An O atom (bonded to 1 In and 2 Ga; 3.04 Å from the defect) at an O vacancy (charge 0; the missing O was bonded to 1 Ga and 3 Zn; nearest metals Ga at 1.6 Å, Zn at 1.7 Å, Zn at 1.9 Å, Zn at 2.4 Å and Zn at 3.4 Å) in amorphous In-Ga-Zn-O (In:Ga:Zn = 2:1:3) was studied in HSE06 on r2SCAN geometries (remark: such values missed their lab check; a learned potential made the glass), where its ¹⁷O quadrupolar coupling constant C_Q equals 4.10 MHz.
Within B3LYP-D4/C-PCM, the first transition state (TS1) along the pathway by which H3PO4 breaks the Sc–N bond of ScF2(H2O)-NHSc(OH)2(H2O) (a cluster representing ScN) in water (3 further explicit waters, etchant at 1 mol/L, a path on which the metal first binds the new group; at this point: Sc-O forms) is found to have a distance between the central Sc and the leaving N of 2.156 Å, an imag. freq. (abs. value) of 84 1/cm, a r(Sc–O, forming) of 3.077 Å and an angle between the forming bond and the leaving-group bond of 81 deg.
The reaction ZrCp(NMe2)3 → Zr(C5H5)(NMe2)2* + NMe2* (dissociative adsorption) on unpassivated monoclinic HfO2(-111) surface (1.31 nm² simulation cell) was studied in r2SCAN+rVV10 (remark: a more strongly bound state lies off this path), where its zero-point vibrational energy (ZPVE) correction to the barrier height, measured from the adsorbed state equals -0.05 eV and its change in the pre-reaction adsorption energy on including ZPE equals 0.07 eV.
The reaction GeCl4(g) → GeCl3* + Cl* (dissociative adsorption) at the two atoms of one dimer (bare Ge and bare Ge) on otherwise Cl-covered Ge(001)-2×1 (2.56 nm² cell) was studied in r2SCAN+rVV10, where its transition-state interatomic distance of the Ge–Ge bond made in the reaction equals 3.21 Å, its TS distance between the Cl and Ge atoms that become bonded equals 2.36 Å, its TS bond length of the Ge–Cl bond that is cleaved equals 2.38 Å and its lower bound on the imaginary frequency of the transition state equals 93 1/cm.
Within r2SCAN+rVV10, CoCp2 adsorbed on bare bixbyite In2O3(111) (molecularly adsorbed at 0.56 per nm²) (remark: a self-trapped state could be lower; the gap nearly closes, so it's sensitive to the cell and method) is found to have a d_min(H_ads···O_surf), nonbonded of 1.89 Å, a largest change in Co–C bond distance upon adsorption of -0.096 Å, a largest-magnitude change in C-C bond length on adsorption (signed) of 0.023 Å and a largest change in C–H bond distance upon adsorption of 0.017 Å.
The Sc–N complex (Sc_Ga–N_i) in gallium nitride (charge 0, C1 but nearly Cs symmetry, local vibrational mode: the 3rd highest of 3, in a phonon gap) was studied in r²SCAN (remark: its lab check passed, but had no case like this), where its ω_harm equals 397 1/cm and its harmonic LVM frequency (defect nitrogen as ¹⁵N instead of ¹⁴N) equals 394 1/cm.
Pd solute substituting for Nb at the edge dislocation with Burgers vector 1/2⟨111⟩ in niobium (No. 229) (Burgers vector b = 1/2⟨111⟩, ξ = ⟨112⟩, glide on (110), linear defect density of 1 per 8.0 Å) was studied in PBEsol, where its bulk value of the shortest Pd bond length equals 2.83 Å and its Löwdin atomic charge on Pd (bulk) equals 0.33 e.
Within r²SCAN, an In atom (bonded to 6 O; 2.66 Å from the defect) at interstitial H (charge +1; as a hydroxyl; nearest metals In at 2.5 Å, Ga at 2.6 Å, In at 2.7 Å, In at 2.7 Å and In at 2.7 Å) in amorphous In-Ga-Zn-O (In:Ga:Zn = 3:1:1) (remark: such values missed their lab check, which had only other elements; a learned potential made the glass) is found to have a ¹¹⁵In NQCC (C_Q) of 155 MHz and a quadrupolar asymmetry parameter ηQ of 0.76.
an intermediate of the gas-phase protolysis PtF6 + HBr → PtBrF5 + HF (triplet, whose only reacting bonds are the old Pt-F and the new H-F) was studied in ωB97X-D3(BJ), where its d(H–F) for the bond formed by the reaction equals 0.97 Å and its bond order (Mayer) of the H–F bond formed on going from reactants to products equals 0.83.
Within PBE0-D3(BJ)/SMD//B3LYP-D4 with no outer waters, the aqueous equilibrium [Ru(OH)4(H2O)2] + C6H8O7 ⇌ [Ru(C6H5O7)(OH)(H2O)2] + 3 H2O (ligand, in any protonation state: citrate) (remark: not checked against measurements, and ωB97M-V/SMD's mean absolute error on binding constants is 9.3 log units) is found to have a base-10 logarithm of the equilibrium constant at 25 °C of 16.7.
Within LDA, a 4-layer stack of GaSe in AbbA BccB AbbA BaaB stacking (sites lettered from the bottom, anions in capitals) (remark: not checked against measurements) is found to have a separation of the closest atomic planes of layers 1 and 2 (numbered bottom to top) of 3.095 Å, a separation of the closest atomic planes of layers 2 and 3 (numbered bottom to top) of 3.095 Å and a separation of the closest atomic planes of layers 3 and 4 (numbered bottom to top) of 3.144 Å.
a single adatom of Nb on a one-layer-thick WS2 sheet was studied in r2SCAN+rVV10 (remark: this method missed its lab check on metal adatoms; the adatom is metastable, as it's lower once it enters or rearranges the surface), where its Eb of the adatom relative to the free atom (negative = bound) equals -2.049 eV.
Diffusion of interstitial Sb in cobalt disilicide (No. 225) was studied in PBEsol on r2SCAN geometries (remark: not checked against measurements; a lower, disordered structure isn't counted), where its Em (3D) equals 2.21 eV and its highest saddle-point energy along the Sb diffusion path relative to bulk Sb equals 5.73 eV.
An ordered monolayer of the phosphonic acid C12H11O3P (R-PO(OH)2 → RPO3H* + H*, R = biphenyl-4-yl, H* on a surface anion) on clean rutile SnO2 (110) surface was studied in BEEF-vdW on rev-vdW-DF2 geometries (remark: this kind of calculation missed its lab check; sensitive to the slab's thickness; at one density or more, not every molecule is bonded to the surface; at one density or more, protons moved, so the layer isn't quite the equation's product; at one density or more, a proton has passed between the heads, so the equation gives their average form), where its grafting density giving the lowest per-molecule energy (of 2.33, 3.11 and 4.66) equals 2.33 molecules/nm².
Within HSE06, the Ti–vacancy complex (Ti_Mg–V_Mg) in magnesium oxide (charge +2, spin 1, about C2v symmetry, nucleus: O with 5 Mg at 2.13 to 2.24 Å, with the most spin, mean of 2 alike) (remark: HSE06, which gave the structure, may spread the hole too far) is found to have an a_iso(¹⁷O) of -22.7 MHz, an electron–nuclear dipolar coupling constant T for ¹⁷O (A∥ = A_iso + 2T) of -55.9 MHz, a nuclear quadrupole coupling constant of ¹⁷O of -14.1 MHz, an electric field gradient asymmetry parameter of 0.04, a ∫(ρ↑ − ρ↓) dV over the atom's Voronoi cell of 0.757 electrons and an atomic s spin population ρs (PAW sphere) of 0.011 electrons.
Within r2SCAN on r2SCAN+rVV10 geometries, the reaction Si-O + HCl → Si-Cl + H-O of one molecule with one Si-O bond in borophosphosilicate glass with three B and two P to 14 Si (modelled as Si28B6P4O75) (at one 1.61 Å bond picked as typical, with the attacked Si bonded to 4 O, and the leaving O to 2 Si at an angle of 150° to the bond) (remark: not checked against measurements; the glass is a bond-switching model) is found to have an E(pre-reaction complex) − E(empty glass) − E(free molecule) of -0.12 eV.
HCOOH* → HCO* + OH* on CO-precovered Mo(110) (10.7 CO/nm²) (periodic surface cell of 1.12 square nanometres) was studied in harmonic transition-state theory on optB88-vdW//rev-vdW-DF2 (remark: the same calculation in rev-vdW-DF2 missed its lab check on clean surfaces' barriers; the barrier may be too high, as the path starts above the reactants' lowest state; any barrier to entering the layer is left out), where its log10 of the reactive sticking coefficient at 300 °C, neglecting site blocking by the layer equals -6.2.
Within LAK on r2SCAN geometries, an O atom (neighbours Ga at 1.84 Å (which has 4 O), Ga at 1.92 Å (5 O), In at 2.15 Å (4 O); 5.39 Å from the defect) at an O vacancy holding one H (charge 0; as H on metal; the missing O was bonded to 3 Ga and 1 Zn; nearest metals Ga at 1.7 Å, Ga at 1.9 Å, Ga at 2.5 Å, Zn at 2.7 Å and Ga at 3.6 Å) in amorphous In-Ga-Zn-O (In:Ga:Zn = 1:4:1) (remark: not checked against measurements; a learned potential made the glass; it may ionize in a larger cell; this form is never the stable one in HSE06) is found to have a ¹⁷O isotropic hyperfine coupling constant of -90.0 MHz, a ¹⁷O hyperfine principal value (smallest in magnitude) of -75.0 MHz, an intermediate-magnitude principal component of the oxygen-17 hyperfine interaction of -75.0 MHz and a largest-magnitude ¹⁷O A-tensor principal component of -120 MHz.
Within HISS, an Ag dopant on a Si site in zinc-blende SiGe (ordered alloy, total magnetic moment 2 μB for q = -1 and 1 μB for q = -2) (remark: the spin is unsure) is found to have a mass-weighted displacement ΔQ between charge states -1 and -2 of 2.06 amu^½ Å and a maximum atomic displacement between charge states -1 and -2 of 0.07 Å.
Ga diffusion via vacancies in AlTi2N (No. 194) (on the Al sublattice, in a pair with one Al vacancy) was studied in r²SCAN, where its transition-state gallium magnetic moment equals 0 μB, its relaxation volume at the saddle point equals 1.4 Å^3, its shortest Ga-Ti interatomic distance at the saddle point equals 2.80 Å and its shortest Ga-Al interatomic distance at the saddle point equals 2.96 Å.
Within RPBE + harmonic transition-state theory on rescaled rev-vdW-DF2 geometries and vibrations, inward diffusion of N at the Al/Rh-terminated RhAl(110) surface (1.3 N atoms/nm², from its most stable site on the surface to that up to 2.15 Å deep) (remark: not checked against measurements) is found to have a log₁₀(k/s⁻¹) at 200 °C of -7.0, a log₁₀(k/s⁻¹) at 300 °C of -3.5 and a log₁₀(k/s⁻¹) at 400 °C of -1.1.
Within HSE06 ΔSCF on r2SCAN geometries, the Y–H complex (Y_Zr–H_i) in zircon (ZrSiO4) (charge 0, atom: O with 1 H at 0.99 Å, 1 Si at 1.70 Å, 1 Zr at 2.33 Å and 1 Y at 2.52 Å, 1.0 Å from the defect) (remark: such values missed their lab check) is found to have an O 1s BE shift vs. pristine crystal of 2.45 eV.
Within TASK, an O vacancy in the interfacial region of orthorhombic HfO2(100) on amorphous SiO2 (depth into orthorhombic HfO2 from interface 1: 0.3 Å) (remark: one site in one model; a metastable level in HSE06; includes a wider rearrangement of the stack; the same calculation in HSE06 missed its lab check) is found to have an E(+2/+1) − Ev, orthorhombic HfO2 of 4.94 eV and an E(+1/0) − Ev, orthorhombic HfO2 of 2.38 eV.
Within DD-PBE0 on HSE06 geometries, Si on Y's site in cubic Y2O3 (Ia-3) (charge +2, spin 1/2, on the Y site with 6 O at a mean 2.28 Å, about C1 symmetry, nucleus: Si with 4 O at 1.68 to 1.69 Å, part of the defect, 2.97 Å from the atom with the most spin) (remark: the isotropic part lacks core polarization) is found to have an isotropic hyperfine constant a(²⁹Si) of 2.25 MHz and an anisotropic ²⁹Si hyperfine constant b (A∥ = a + 2b) of -0.50 MHz.
Within r²SCAN, molybdenum phosphide(10-10) (No. 187) (WC-type structure, 16.8 Å slab, cut between atomic planes 1.87 Å apart, with P outermost on one side and Mo on the other, reconstructed in a cell of 6.36 × 6.47 Å, on the side cut with Mo outermost, for the Mo atom 1.43 Å below the outermost atom) (remark: r2SCAN probably overstates the clean faces' magnetism) is found to have a net Bader charge of 0.76 e and a minimum Mo-P distance of 2.385 Å.
a short-circuited metal-ferroelectric-metal capacitor with (001)-oriented Pca21 Hf0.5Zr0.5O2 and RuAl(110) electrodes (8 cation planes thick, ordered alloy, CsCl-type RuAl strained to fit the film, abrupt single-domain model, polarization counted from cubic fluorite, with 1/2 O added and 1/2 H added for each outermost cation at its top interface) was studied in TASK on r2SCAN+rVV10 geometries (remark: not checked against measurements), where its up-minus-down polarization difference in n-type SBH, averaged over both electrodes equals 0.04 eV.
A free-standing [100] nanowire (d = 0.96 nm) of purple plague (No. 225) (24-atom Al16Au8 repeat unit) was studied in r²SCAN (remark: not checked against measurements), where its energy ΔE above the bulk crystalline phase (T = 0 K) equals 0.705 eV/atom and its excess energy normalized by the nominal surface area at 0 K equals 1.50 J/m².
Within r²SCAN, WC (P-6m2) (WC-type structure, in biaxial tension in (0001), equal strains in the plane, free along its normal) is found to have a stored elastic energy when biaxially strained by 0.8% of 3.7 meV atom⁻¹, a stored elastic energy when biaxially strained by 2% of 22.6 meV atom⁻¹, a stored elastic energy when biaxially strained by 4% of 86.4 meV atom⁻¹, a stored elastic energy when biaxially strained by 6% of 185.1 meV atom⁻¹, a stored elastic energy when biaxially strained by 8% of 313.2 meV atom⁻¹ and a stored elastic energy when biaxially strained by 10% of 465.7 meV atom⁻¹.
Within HSE06 ΔSCF on r2SCAN+rVV10 geometries, a C atom (in C8H13HfO; bonded to H, 2 C and Hf; one of 4 alike) of the adsorbed product of the step O-H* + Hf(MeCp)2Me(OMe) → O-Hf(MeCp)Me(OMe)* + MeCpH on α-cristobalite SiO2(101) slab with single (Q3) silanols at a coverage of 4.9 nm⁻² (adsorbed at an areal density of 0.61/nm²) (remark: not checked against measurements; the product may have lower forms) is found to have a core-level C 1s binding-energy shift (relative to C bonded to H, 2 C and Hf in gaseous Hf(MeCp)2Me(OMe), a mean over 4 such atoms) of 0.32 eV.
Within r2SCAN ΔSCF on HSE06 geometries, an O atom (bonded to 1 Ga at 1.83 Å, 1 Al at 1.86 Å and 1 Zn at 1.98 Å; 3.0 Å from the defect's centre; 0.8 Å into the amorphous InGaZnO4 from the interface) at a Ga vacancy with added 2 H (charge -1; 2.3 Å into the amorphous InGaZnO4 from the interface) in a stack of a-Al2O3/a-InGaZnO4 stack (remark: atoms' shifts narrowly missed their lab check; one small model of the interface; includes a wider rearrangement of the stack; an unsure alignment; the passivant doesn't stay bonded at the defect) is found to have an O 1s CLS vs. the same atom with the defect absent of 0.14 eV.
Within r2SCAN on HSE06 geometries, Al on Hf's site next to La on Hf's site in HfZrO4 (Pc) (polar orthorhombic phase, Hf and Zr in alternate (001) planes, charge -1, spin 1/2, about C1 symmetry, nucleus: Al with 6 O at 1.88 to 2.02 Å, part of the defect, 1.88 Å from the atom with the most spin) (remark: this charge is never the stable one) is found to have an aluminum-27 nuclear quadrupole coupling eQV_zz/h of -5.20 MHz and a ∫(ρ↑ − ρ↓) dV over the atom's Voronoi cell of -0.010 electrons.
Within HISS, a Sb dopant on a La site in hexagonal lanthanum oxide (No. 164) (net spin moment: 0 μB for charge +2, 1 μB for charge +1, metastable defect configuration for charge +1) (remark: one charge is never the lowest (negative U); such values missed their lab check) is found to have an Eem^vert (e⁻ capture, initial q = +2) of 0.14 eV and an optical ionization energy (vertical) for electron detrapping from charge +1 of 4.65 eV.